Crystal; Space group; Functional; Remark; Energy of mixing from CdO and MgO in the P63mc structure [meV/atom]
CdMgO2; P3m1; WC; doubtful: it includes the strain energy of another functional's geometry; 37.76